DFT results

With rev-vdW-DF2//r²SCAN+rVV10, we obtain for the reaction CH2* → CH* + H* (decomposition of an adsorbed fragment; the group's H moves to a surface Ge atom that is three or more bonds from its site) bridging neighbouring atoms of two dimers in one row (Ge and Ge) on otherwise clean Si(001)-(2×1) surface whose top layer is Ge (simulation cell of area 2.36 nm²) (remark: r2SCAN+rVV10 missed its lab check on barriers; a state with two lone dangling bonds may have a lower, spin-polarized form; the surface rearranged as it relaxed) an activation barrier of 2.36 eV and a reverse barrier of 0.68 eV.